Computed values

At the r²SCAN on r²SCAN+rVV10 geometries level, a surface Ir atom (bonded to O and 9 Ir, and to C of the adsorbate; 1.1 Å below the adsorbate-free surface's top heavy atom; one of 2 alike) beside intact adsorbed CH2 on (111) surface of iridium with 25% of its fcc hollows occupied by oxygen in a 2×2 superstructure (surface coverage 0.98 nm⁻²) (remark: partly dissociated, with a bond stretched by over 18%; at best metastable, as a reacted form is lower) shows a Bader atomic charge q(Ir) in the electronic ground state of 0.33 e and a Bader charge of Ir with the core hole (hole charge included) of 0.16 e.